Simulation summary

According to rev-vdW-DF2, the step CH3CH2OH* → CH3CHOH* + H* on DMBD-precovered Ru(0001) (1.3 DMBD/nm²) (1.59 nm² cell, dmbd: 2,3-dimethylbutadiene) (remark: this method missed its lab check on clean surfaces' barriers; any barrier to entering the layer is left out) has an energy of the transition state relative to the gas-phase reactant of 0.00 eV.
According to optB88-vdW//rev-vdW-DF2, *MoOF4 → *MoF4 + *O on Mo(110) predosed with oxygen to 10.7 atoms nm⁻² (A = 1.12 nm²) (remark: the same calculation in rev-vdW-DF2 missed its lab check on clean surfaces' barriers; the layer has a lower arrangement that the search missed; the layer rearranges into a higher form than its reference, and a lower one may exist) has an energy of the transition state relative to the gas-phase reactant of -0.84 eV and an energy of the transition state less that on the clean surface, both relative to the gas of 2.75 eV.